DFT results

Compound, Symmetry, Theory, Result
CuUO4, "P2_1/c, #14", r²SCAN+U, EFG tensor eigenvalue Vzz for Cu -13.0 ×10²¹ V/m²; asymmetry parameter η of the Cu EFG tensor 0.25; absolute value of the nuclear quadrupole coupling constant of copper 69.4 MHz; highest zero-field quadrupole resonance frequency of the Cu nuclei 35.1 MHz
Nb4AlC2As, "P-6m2, #187", r²SCAN, shear elastic modulus 120 GPa; Young's modulus of elasticity 298 GPa; Poisson's coefficient ν 0.24; D_calc 7.11 g/cm^3; bulk modulus (K) 191 GPa; universal elastic anisotropy (AU) 0.46
SrRhN, "P4_2/mmc, #131", r²SCAN, "ħω_p 5.19 eV; vF,rms 7.25 ×10⁵ m/s; electrical resistivity times electron MFP 13.6 ×10⁻¹⁶ Ω m²; ωp,min 1.84 eV; maximum plasma frequency 6.22 eV; electrical resistivity times electron mean free path (ρ·λ) for transport along the best axis 9.58 ×10⁻¹⁶ Ω m²"
IrInSn3, "Pmma, #51", r²SCAN, interband ε2 at 0.5 eV 49; interband ε2 at 0.75 eV 29; interband ε2 at 1 eV 27; interband ε2 at 1.25 eV 25; interband ε2 at 1.5 eV 21; interband ε2 at 2 eV 23
Rh3Pt12Zn, "P4/mmm, #123", r²SCAN, electronic DOS at the Fermi energy 1.22 per eV per atom
CaAg2SnF8, "P2/m, #10", r²SCAN shifted to the HSE06 gap, "E_onset (direct absorption, α = 1/μm) 3.99 eV; calculated absorption onset energy minus bandgap 0.76 eV; E_onset (direct absorption, α = 10/μm) 7.03 eV; α_direct at λ = 589 nm 0.00 per μm; ideal PCE at 0.5 μm absorber thickness (direct transitions only) 0.5 %"
Ti6ZnC4, "Cmcm, #63", r²SCAN, unscreened free-carrier plasma energy ħω_p 2.76 eV; smallest eigenvalue of the unscreened plasma frequency tensor 1.83 eV; lowest plasmon energy 20.13 eV; αs (opaque sample) 50 %; visible light transmittance of a 10 nm film 28 %; hyperbolic bandwidth 0.00 eV
Ti3NbGe2C2, "P3m1, #156", r²SCAN, ε′(633 nm) 2.4; ε″(633 nm) 17
BaRhSi2, "Cmcm, #63", r²SCAN, "ħω_p 4.10 eV; vF,rms 6.27 ×10⁵ m/s; electrical resistivity times electron MFP 19.5 ×10⁻¹⁶ Ω m²; ωp,min 2.52 eV; maximum plasma frequency 5.34 eV; electrical resistivity times electron mean free path (ρ·λ) for transport along the best axis 12.1 ×10⁻¹⁶ Ω m²"
Zn3Al4Cr2O12, "C2/m, #12", r²SCAN+U, energy above the convex hull 2 meV/atom; D_calc 4.88 g/cm^3
In2Ga5, C2/m, r²SCAN, 4p orbital population per Ga atom (occupied states) 2.0; centre of gravity of the occupied Ga 4p states with respect to the Fermi energy -3.82 eV
C14H7ClN4O5, "P-1, #2", r²SCAN, r2SCAN band gap without spin-orbit coupling 2.47 eV